Computed values

* O vacancy in amorphous In–Ge–O with a cation ratio In:Ge of 5:1, mean over sites: r²SCAN (remark: a learned potential made the glass; not checked against measurements; the RPA puts such levels lower in energy; some of its traps are shallow in r2SCAN, and may ionise in a larger cell; leaves out sites that trap nothing; at some sites another trap is over 1 eV lower) (2+/0) transition level below the conduction band -0.56 eV, depth of the ε(+2/0) transition level below the CBM, after any downhill hop at each charge -0.70 eV, trap depth of ε(+2/0) below the CBM, no hop between the two charge states -0.42 eV
* decomposition of surface-bound SiH3N(CH3)2 to surface-bound SiH2N(CH3)2 and H on Si-terminated CoSi2(111) bearing a Cp precoverage of 4.0 per nm², 1.49 nm² cell: rev-vdW-DF2 (remark: this method missed its lab check on clean surfaces' barriers; the layer has a lower arrangement that the search missed; the saddle has no imaginary mode on a rigid slab; the layer rearranges into a higher form than its reference, and a lower one may exist) TS energy vs. gas-phase reactant 0.65 eV
* atomic B on the N-terminated ε-TaN(10-11) surface, 1.2 B atoms/nm², most stable site: rev-vdW-DF2 (remark: this method missed its lab check on pure metals) adsorption energy of B relative to gas-phase BH3 − 3/2 H2 (negative = exothermic) -0.51 eV
* scission of surface-bound CH2CC into surface-bound CH2 and C2 on the Si/Ti termination of Ti5Si3(0001): harmonic transition-state theory on r²SCAN+rVV10//rev-vdW-DF2 (remark: the same calculation in rev-vdW-DF2 missed its lab check on barriers; run without spin, with rev-vdW-DF2's change with spin added; the program warned about an electronic state; an adsorbed atom has sunk below the surface) common logarithm of the rate constant of the back reaction in s⁻¹ per site, at 300 °C and unit coverages -13.3